Calculated properties

When a (010) slab of ordered MoSi₀.₅Ge₁.₅ [Cm, No. 8] (9.8-Å-thick slab) is calculated with hybrid DFT (HSE06), the WF is 4.71 eV.
We ran vdW-DF2 on a (110) slab of NiPt₂Fe₂Mn [P4/mmm, No. 123] (7.6-Å-thick slab) (remark: not the ground state) and found that its WF is 4.67 eV.
When a (110) slab of W₅V₄ [I4/mmm, No. 139] (13.0-Å-thick slab) is calculated with DFT (PBEsol), the WF is 4.90 eV.
We ran HSEsol on a (100) slab of Pd₈SbP₂ [C2/m, No. 12] (10.6-Å-thick slab) (remark: doubtful: the k-mesh, or the interpolation on it, may be too coarse) and found that its WF is 4.86 eV.
When the (110) surface of CaAuGa [C2/m] (7.8 Å film) is calculated with hybrid DFT (HSE06), the WF is 4.27 eV.
We ran hybrid DFT (HSE06) on the (10-10) surface of Y2Ni3Cu [P63/mmc] (8.8 Å film) and found that its WF is 2.98 eV.
When a (010) slab of K₂BF₆ [Cm, No. 8] (7.8-Å-thick slab) is calculated with r²SCAN+rVV10, the WF is 7.59 eV.
When a (100) slab of Y₄AsTe₃ [I4/mmm, No. 139] (12.0-Å-thick slab) is calculated with r²SCAN+SOC, the WF is 3.02 eV.
We ran hybrid DFT (HSE06) on a (101) slab of GaRhSr [P4/nmm, No. 129] (7.5-Å-thick slab) and found that its WF is 3.45 eV.
We ran TM on a (11-20) slab of PdSrP [P6₃/mmc, No. 194] (6.1-Å-thick slab) and found that its WF is 3.24 eV.
We ran HSEsol+SOC on a (101) slab of TiHfSi [P4/nmm, No. 129] (9.9-Å-thick slab) and found that its WF is 3.13 eV.
We ran hybrid DFT (HSE06) on a (100) slab of CoSrSi [P4/nmm, No. 129] (5.8-Å-thick slab) and found that its WF is 2.57 eV.
We ran DFT (r2SCAN) on the (001) surface of ScPdP [Pnma] (11.2 Å film) and found that its WF is 3.07 eV.
We ran hybrid DFT (HSE06) on the (100) surface of Pd6CuZn2 [Fmmm] (8.0 Å film) and found that its WF is 4.87 eV.
When a (11-20) slab of MoTaN₂ [P-6m2, No. 187] (7.2-Å-thick slab) is calculated with optB88-vdW, the WF is 3.83 eV.
When a (10-10) slab of SnPdU [P6₃/mmc, No. 194] (12.8-Å-thick slab) is calculated with PBEsol+D3(BJ), the WF is 4.70 eV.